Simulation summary

1. amorphous In-Ga oxide (In:Ga = 2:1), O atom (neighbours Ga at 1.97 Å (which has 6 O), In at 2.06 Å (5 O), In at 2.22 Å (6 O), Ga at 2.30 Å (5 O); 2.05 Å from the defect) at an O vacancy (charge +2; the missing O was bonded to 2 In and 1 Ga; nearest metals In at 2.2 Å, In at 2.2 Å, Ga at 2.9 Å, In at 3.1 Å and Ga at 3.2 Å), 1 eV broadening, energy scale calibrated to ZnO's measured peak: LAK with a full core hole on r2SCAN geometries (remark: such values missed their lab check; a learned potential made the glass) onset of the O K-edge absorption (where the cross-section reaches 0.25 Mb) 531.15 eV, centroid of the O K-edge absorption (over 528 to 548 eV) 538.54 eV, peak energy of the O K-edge absorption (1st of 3 peaks) 534.6 eV, peak energy of the O K-edge absorption (2nd of 3 peaks) 538.5 eV, peak energy of the O K-edge absorption (3rd of 3 peaks) 541.8 eV
2. amorphous Ga-Zn mixed oxide with a molar Ga-to-Zn ratio of 1:5, O atom (neighbours Ga at 1.88 Å (which has 4 O), Zn at 1.94 Å (4 O), Zn at 2.00 Å (4 O), Zn at 2.01 Å (4 O)), defect-free, quenched sample 7, 1 eV broadening, energy scale calibrated to ZnO's measured peak: r2SCAN with a full core hole (remark: such values missed their lab check; a learned potential made the glass) onset of the O K-edge absorption (where the cross-section reaches 0.25 Mb) 532.94 eV, centroid of the O K-edge absorption (over 528 to 548 eV) 538.67 eV, peak energy of the O K-edge absorption (the only peak) 536.7 eV
3. amorphous InGaZnO4 (cooled at 3 K/ps), hydroxyl's O at interstitial H (charge +1): r2SCAN with a full core hole (remark: such values missed their lab check; a learned potential made the glass; some sites include a lasting rearrangement of the glass) onset of the O K-edge absorption (where the cross-section reaches 0.25 Mb, with 1 eV broadening, calibrated to ZnO's measured peak, mean over 33 sites) 533.49 eV, onset of the O K-edge absorption (where the cross-section reaches 0.25 Mb, with 1 eV broadening, calibrated to ZnO's measured peak, lowest of 33 sites) 532.75 eV, onset of the O K-edge absorption (where the cross-section reaches 0.25 Mb, with 1 eV broadening, calibrated to ZnO's measured peak, highest of 33 sites) 534.06 eV, scatter (1σ) of the onset of the O K-edge absorption (over 33 sites) 0.35 eV, onset of the O K-edge absorption (where the cross-section reaches 0.25 Mb, with 1 eV broadening, calibrated to ZnO's measured peak, mean over the 3 sites where it's bonded to 2 In) 533.18 eV, onset of the O K-edge absorption (where the cross-section reaches 0.25 Mb, with 1 eV broadening, calibrated to ZnO's measured peak, mean over the 5 sites where it's bonded to 2 In and 1 Zn) 533.40 eV
4. amorphous 1:4:1 indium-gallium-zinc oxide, O atom (neighbours Ga at 1.87 Å (which has 4 O), Ga at 1.91 Å (6 O), In at 2.02 Å (4 O)), defect-free, quenched sample 6, 1 eV broadening, energy scale calibrated to ZnO's measured peak: LAK with a full core hole on r2SCAN geometries (remark: such values missed their lab check; a learned potential made the glass) onset of the O K-edge absorption (where the cross-section reaches 0.25 Mb) 531.57 eV, centroid of the O K-edge absorption (over 528 to 548 eV) 539.01 eV, peak energy of the O K-edge absorption (1st of 4 peaks) 535.2 eV, peak energy of the O K-edge absorption (2nd of 4 peaks) 538.0 eV, peak energy of the O K-edge absorption (3rd of 4 peaks) 541.5 eV, peak energy of the O K-edge absorption (4th of 4 peaks) 543.5 eV
5. amorphous Ga-Zn mixed oxide with a molar Ga-to-Zn ratio of 2:1, mean spectrum of 8 random O atoms, defect-free, quenched sample 7, 1 eV broadening, energy scale calibrated to ZnO's measured peak: r2SCAN with a full core hole (remark: such values missed their lab check; a learned potential made the glass) onset of the O K-edge absorption (where the cross-section reaches 0.25 Mb) 532.73 eV, centroid of the O K-edge absorption (over 528 to 548 eV) 538.85 eV, peak energy of the O K-edge absorption (the only peak) 534.8 eV
6. amorphous 2:3:1 indium-gallium-zinc oxide, O atom (neighbours Ga at 1.90 Å (which has 5 O), Ga at 2.01 Å (5 O), In at 2.17 Å (6 O), Ga at 2.19 Å (5 O); 2.4 Å from the defect) at an O vacancy (charge +2; the missing O was bonded to 1 In and 2 Ga; nearest metals In at 2.1 Å, Ga at 2.3 Å, Ga at 2.5 Å, Ga at 2.6 Å and Ga at 3.5 Å), 1 eV broadening, energy scale calibrated to ZnO's measured peak: r2SCAN with half a core hole (remark: such values missed their lab check; a learned potential made the glass) onset of the O K-edge absorption (where the cross-section reaches 0.25 Mb) 532.26 eV, centroid of the O K-edge absorption (over 528 to 548 eV) 539.05 eV, peak energy of the O K-edge absorption (1st of 2 peaks) 535.2 eV, peak energy of the O K-edge absorption (2nd of 2 peaks) 540.9 eV
7. amorphous In-Ga mixed oxide with a molar In-to-Ga ratio of 1:2, O atom (neighbours Ga at 1.86 Å (which has 4 O), In at 2.09 Å (5 O), Ga at 2.12 Å (5 O), In at 2.26 Å (6 O)), defect-free, quenched sample 4, 1 eV broadening, energy scale calibrated to ZnO's measured peak: r2SCAN with half a core hole (remark: such values missed their lab check; a learned potential made the glass) onset of the O K-edge absorption (where the cross-section reaches 0.25 Mb) 532.24 eV, centroid of the O K-edge absorption (over 528 to 548 eV) 539.16 eV, peak energy of the O K-edge absorption (1st of 4 peaks) 533.8 eV, peak energy of the O K-edge absorption (2nd of 4 peaks) 540.7 eV, peak energy of the O K-edge absorption (3rd of 4 peaks) 543.9 eV, peak energy of the O K-edge absorption (4th of 4 peaks) 546.1 eV
8. amorphous 2:1:3 indium-gallium-zinc oxide, O atom (neighbours Zn at 2.01 Å (which has 4 O), In at 2.19 Å (6 O), In at 2.21 Å (6 O), In at 2.23 Å (6 O)), defect-free, quenched sample 1, 1 eV broadening, energy scale calibrated to ZnO's measured peak: r2SCAN with a full core hole (remark: such values missed their lab check; a learned potential made the glass) onset of the O K-edge absorption (where the cross-section reaches 0.25 Mb) 531.82 eV, centroid of the O K-edge absorption (over 528 to 548 eV) 538.09 eV, peak energy of the O K-edge absorption (1st of 3 peaks) 533.2 eV, peak energy of the O K-edge absorption (2nd of 3 peaks) 535.5 eV, peak energy of the O K-edge absorption (3rd of 3 peaks) 538.8 eV
9. amorphous In-Zn mixed oxide with a molar In-to-Zn ratio of 1:2, O atom (neighbours Zn at 2.05 Å (which has 5 O), Zn at 2.08 Å (4 O), Zn at 2.09 Å (4 O), Zn at 2.11 Å (5 O), Zn at 2.36 Å (6 O)), defect-free, quenched sample 3, 1 eV broadening, energy scale calibrated to ZnO's measured peak: r2SCAN with a full core hole (remark: such values missed their lab check; a learned potential made the glass) onset of the O K-edge absorption (where the cross-section reaches 0.25 Mb) 531.78 eV, centroid of the O K-edge absorption (over 528 to 548 eV) 538.23 eV, peak energy of the O K-edge absorption (1st of 3 peaks) 533.9 eV, peak energy of the O K-edge absorption (2nd of 3 peaks) 540.0 eV, peak energy of the O K-edge absorption (3rd of 3 peaks) 546.6 eV
10. amorphous In-Ga mixed oxide with a molar In-to-Ga ratio of 3:1, O atom (of a hydroxyl; neighbours Ga at 1.94 Å (which has 4 O), In at 2.29 Å (5 O), In at 2.35 Å (6 O); H at 0.978 Å; 0.98 Å from the defect) at interstitial H (charge +1; as a hydroxyl; nearest metals Ga at 2.4 Å, In at 2.6 Å, In at 2.7 Å, In at 3.4 Å and In at 3.6 Å), 1 eV broadening, energy scale calibrated to ZnO's measured peak: r2SCAN with a full core hole (remark: such values missed their lab check; a learned potential made the glass) onset of the O K-edge absorption (where the cross-section reaches 0.25 Mb) 534.31 eV, centroid of the O K-edge absorption (over 528 to 548 eV) 539.24 eV, peak energy of the O K-edge absorption (1st of 3 peaks) 536.3 eV, peak energy of the O K-edge absorption (2nd of 3 peaks) 540.4 eV, peak energy of the O K-edge absorption (3rd of 3 peaks) 543.5 eV
11. amorphous In-Zn oxide (In:Zn = 5:1), O atom (neighbours In at 2.17 Å (which has 5 O), In at 2.19 Å (6 O), In at 2.26 Å (5 O), In at 2.28 Å (5 O)), defect-free, quenched sample 1, 1 eV broadening, energy scale calibrated to ZnO's measured peak: r2SCAN with half a core hole (remark: such values missed their lab check; a learned potential made the glass) onset of the O K-edge absorption (where the cross-section reaches 0.25 Mb) 531.15 eV, centroid of the O K-edge absorption (over 528 to 548 eV) 538.22 eV, peak energy of the O K-edge absorption (1st of 3 peaks) 533.0 eV, peak energy of the O K-edge absorption (2nd of 3 peaks) 536.7 eV, peak energy of the O K-edge absorption (3rd of 3 peaks) 539.7 eV
12. amorphous Ga-Zn oxide (Ga:Zn = 5:1), O atom (neighbours Ga at 1.84 Å (which has 4 O), Ga at 2.01 Å (4 O), Zn at 2.05 Å (5 O), Ga at 2.23 Å (5 O); 2.58 Å from the defect) at an O vacancy (charge +2; the missing O was bonded to 3 Ga; nearest metals Ga at 2.1 Å, Ga at 2.6 Å, Ga at 2.7 Å, Ga at 2.9 Å and Ga at 3.8 Å), 1 eV broadening, energy scale calibrated to ZnO's measured peak: LAK with a full core hole on r2SCAN geometries (remark: such values missed their lab check; a learned potential made the glass; includes a lasting rearrangement of the glass) onset of the O K-edge absorption (where the cross-section reaches 0.25 Mb) 532.09 eV, centroid of the O K-edge absorption (over 528 to 548 eV) 538.56 eV, peak energy of the O K-edge absorption (1st of 2 peaks) 534.6 eV, peak energy of the O K-edge absorption (2nd of 2 peaks) 537.6 eV
13. amorphous 3:2:1 indium-gallium-zinc oxide, O atom (of a hydroxyl; neighbours Ga at 2.05 Å (which has 6 O), In at 2.26 Å (5 O), In at 2.54 Å (5 O); H at 0.984 Å; 0.98 Å from the defect) at interstitial H (charge +1; as a hydroxyl; nearest metals Ga at 2.4 Å, In at 2.6 Å, Zn at 2.6 Å, Ga at 2.8 Å and In at 3.1 Å), 1 eV broadening, energy scale calibrated to ZnO's measured peak: LAK with a full core hole on r2SCAN geometries (remark: such values missed their lab check; a learned potential made the glass) onset of the O K-edge absorption (where the cross-section reaches 0.25 Mb) 533.08 eV, centroid of the O K-edge absorption (over 528 to 548 eV) 539.06 eV, peak energy of the O K-edge absorption (1st of 3 peaks) 536.0 eV, peak energy of the O K-edge absorption (2nd of 3 peaks) 538.6 eV, peak energy of the O K-edge absorption (3rd of 3 peaks) 541.1 eV
14. amorphous In-Zn oxide (In:Zn = 2:1), O atom (neighbours Zn at 1.98 Å (which has 4 O), In at 2.20 Å (6 O), In at 2.26 Å (5 O), Zn at 2.27 Å (5 O)), defect-free, quenched sample 4, 1 eV broadening, energy scale calibrated to ZnO's measured peak: LAK with a full core hole on r2SCAN geometries (remark: such values missed their lab check; a learned potential made the glass) onset of the O K-edge absorption (where the cross-section reaches 0.25 Mb) 531.51 eV, centroid of the O K-edge absorption (over 528 to 548 eV) 537.76 eV, peak energy of the O K-edge absorption (1st of 3 peaks) 534.3 eV, peak energy of the O K-edge absorption (2nd of 3 peaks) 537.5 eV, peak energy of the O K-edge absorption (3rd of 3 peaks) 545.0 eV